DFT results

compound & space group & system & theory & work function [eV] \\
\hline
tetragonal BaNi$_2$P$_2$ (barium nickel phosphide) & No. 139 & (101) surface plane, 7.5 Å thick layer & PBE & 4.03 \\